Simulation summary

Task: estimate the r2SCAN+U result for Ca1 Cu1 O6 Pt2 (Immm).
Answer: formation enthalpy -1.3 eV atom⁻¹

Q: What does DFT (r2SCAN) give for a (20-1)-oriented Ir1 La4 O7 surface (C2/m)?
A: The E_vac − EF is 3.5 eV.

Task: estimate the DFT (r2SCAN) result for O3 Sc1 Y1 (Ibca).
Answer: net magnetic moment μ 0.0 μB/atom

Q: What does Boltzmann equation in r2SCAN give for Br4 Cs1 Mo1 (P21/c) (temperature: 200) (remark: without scattering by spins)?
A: The r2SCAN BTE lattice thermal conductivity at 200 K, averaged over x, y and z is 0.30 W/(m K), the r2SCAN BTE phonon thermal conductivity κph in the direction of poorest heat conduction at 200 K is 0.17 W/(m K) and the ratio of κL in the most conductive direction to that in the least conductive at 200 K (Boltzmann transport, r²SCAN) is 2.65.

Task: estimate the DFT (r2SCAN) result for a (103)-oriented Al4 Ni1 Zn1 surface (P4/mmm) (spin polarization neglected).
Answer: E_vac − EF 4.2 eV

Task: estimate the r2SCAN+rVV10 result for a (151)-oriented Pd1 Si2 Y1 surface (Cmcm).
Answer: surface energy σ 1.5 J/m2

Q: What does r2SCANh give for C2 F21 Hf6 N4 Rb1 (C2/m)?
A: The formation enthalpy is -3.3 eV atom⁻¹.

Q: What does r2SCAN+rVV10 give for P1 Te2 Ti2 (R-3m)?
A: The G is 28 GPa and the Young's modulus is 70 GPa.

Q: What does hybrid DFT (HSE06) give for Ca1 H1 Mn1 P1 (P4/nmm)?
A: The theoretical lowest direct bandgap is 1.59 eV.

Task: estimate the hybrid DFT (HSE06) result for Ge2 Pd1 Rb6 S8 (P-1).
Answer: theoretical band gap Eg 3.0 eV

Q: What does Boltzmann equation in r2SCAN give for B2 C8 Sr1 (C2/c) (temperature: 300)?
A: The r2SCAN BTE lattice thermal conductivity at 300 K, averaged over x, y and z is 51.43 W/(m K), the minimum over directions of the r2SCAN lattice thermal conductivity (LTC) at 300 K is 6.32 W/(m K), the lattice thermal conductivity anisotropy κ_max/κ_min at 300 K (r2SCAN) is 13.0, the mean fractional phonon linewidth ⟨Γ/ω⟩ at T = 300 K from r²SCAN is 0.9 % and the relative coherence contribution to the lattice thermal conductivity at 300 K (BTE, r2SCAN) is 2.42 %.

Task: estimate the DFT (r2SCAN) result for ZrNb2SnH6 (I4/mmm).
Answer: net magnetic moment μ 0.0 μB/atom

Task: estimate the r2SCAN+U result for Mn2 O6 Ti1 (P42/mnm) (temperature: 300) (remark: without scattering by spins).
Answer: r2SCAN+U Boltzmann-transport lattice thermal conductivity κl along the highest-κ direction at 300 K 33.45 W/(m K), average lattice thermal conductivity of the isotopically pure crystal at 300 K (BTE, r2SCAN+U) 25.49 W/(m K), lattice thermal conductivity along the a axis at 300 K from the Boltzmann transport equation with r2SCAN+U 21.21 W/(m K), κ_lat,b (300 K, BTE, r²SCAN+U) 21.21 W/(m K) and κL along c at 300 K (r2SCAN+U, phonon BTE) 33.45 W/(m K)

Q: What does DFT (r2SCAN) give for Cs3WO3N (P212121)?
A: The volume per atom is 25 A^3/atom.

Task: estimate the DFT (r2SCAN) result for Ge2 In1 Ni3 (P6/mmm).
Answer: net magnetic moment μ 0.0 μB/atom

Task: estimate the r2SCAN+rVV10 result for Cd1 Mg1 P4 Sn2 (I-4).
Answer: K0 66 GPa

Task: estimate the DFT (r2SCAN) result for the (100) surface of BaNi2P8 (Imm2) (no spin) (remark: perhaps lowered by a distortion).
Answer: surface energy σ 0.4 J/m2

Task: estimate the DFT (r2SCAN) result for a (201)-oriented Be1 S2 surface (Pa-3).
Answer: surface energy σ 0.2 J/m2

Task: estimate the hybrid DFT (HSE06) result for O3 Ta1 Tl1 (P41212).
Answer: theoretical lowest direct bandgap 1.68 eV

Q: What does hybrid DFT (HSE06) give for Pb4Zr3TiO12 (Pm)?
A: The theoretical band gap Eg is 3.9 eV.

In the lab, Hg1 In2 Te4 (phase not stated) shows a smallest direct gap of 0.94 eV.
Task: estimate the hybrid DFT (HSE06) result for Hg1 In2 Te4 (P212121).
Answer: theoretical lowest direct bandgap 1.15 eV

Task: estimate the r2SCAN+rVV10 result for Ag2MgGeTe4 (R-3m).
Answer: net magnetic moment μ 0.0 μB/atom

Task: estimate the DFT (r2SCAN) result for AuGaI4 (I-4).
Answer: volume per atom 40 A^3/atom

Task: estimate the hybrid DFT (HSE06) result for BeTaBO5 (P21/c).
Answer: theoretical band gap Eg 4.3 eV